Computed values

SiC (P6_3mc, hexagonal), N dopant on the Si sublattice at the C core of the 90° Shockley partial on the basal plane, 4H polytype, Burgers vector 1/3⟨1-100⟩, line along ⟨11-20⟩, glide plane (0001), core structure: glide set, with the single-period reconstruction, one defect per 12.3 Å of line / HSE06 on r2SCAN geometries (remark: the same calculation in r2SCAN missed its lab check in Si) / binding energy to the dislocation in charge state +1 (positive = attractive) 1.99 eV / binding energy to the dislocation in charge state 0 (positive = attractive) 2.24 eV / binding energy to the dislocation in charge state -1 (positive = attractive) 2.20 eV